Calculated properties

* trigonal Mn2BeSe2Te (P3m1): r²SCAN (remark: not the ground state) E_form -0.75 eV/atom
* tetragonal PdWZr6 (I4/mmm): GGA-PBEsol single-crystal elastic constant C33 145.5 GPa, single-crystal elastic constant C44 50.04 GPa, VRH Poisson's ratio 0.337, longitudinal wave velocity of the polycrystalline aggregate 4.522 km s⁻¹, polycrystalline transverse sound velocity 2.242 km s⁻¹, Debye temperature from elastic wave velocities 275.7 K
* tetragonal AlZnCo2Pd2Ti2 (P-4m2): r²SCAN compression modulus 183 GPa
* hexagonal FeMn (P6mm): r²SCAN net spin moment 3.23 μB per atom
* Hg2PbSiP4 (I-4): GGA-PBEsol cell volume per atom 23.6 Å³ per atom
* Mg2Zn2SSe3 (P-421m): GGA-PBEsol cell volume per atom 23.3 Å³ per atom
* orthorhombic Ni3Fe3V2 (Pmmm): PET-OMat-S (machine-learned potential) lowest ω_opt(Γ) (< 0 if imaginary) 162.4 cm^-1
* magnesium metasilicate post-perovskite (Cmcm): GGA-PBEsol reflectance R at λ = 589 nm 9.168 %, refractive index at 589 nm 1.869, Im(ñ) at 589 nm 0.000, refractive index at 193 nm 2.096, Im(ñ) at 193 nm 0.153; vs lab value: MgSiO3 (enstatite): refractive index 1.66 (at 589 nm, single listed value)
* cubic Ga7Ti (Fm-3m): r²SCAN density 6.714 g/cm3, mean nearest-neighbour (NN) spacing 2.861 Å, unit-cell parameter a 8.094 Å, ⟨dNN⟩ (Ga site, 12-fold coordination) 2.861 Å
* Cr7Ge (Pm-3), +2% biaxial strain in the (111) plane: r²SCAN+SOC electronic density of states near the Fermi level (within about 0.2 eV) 0.771 states/eV per atom
* monoclinic Sb2Ga2SSe5 (Cm), uniaxially strained by -1.5% along [001]: HSE06+D3 longest Ga bond length in the first coordination shell 2.645 Å, mean lateral strain ε_lat 0.299 %
* RbFeF6 (R-3): HSE06 conduction-band effective mass 3.00 m₀
* cubic Y4PbCaO8 (F-43m): MS2 (remark: doubtful: it includes the strain energy of another functional's geometry) E_form -3.14 eV/atom
* monoclinic GaIn2As3 (C2/m), constrained to the In2GaSb3 lattice: PBEsol+D3(BJ) theoretical bandgap 0.00 eV
* tetragonal Al5AgTi4 (P4/mmm): r²SCAN E_form -0.38 eV/atom
* C4H6Cl10Si4 (P-1), at 2 GPa: rVV10 hole eff. mass (directional harmonic avg.) 1.616 m₀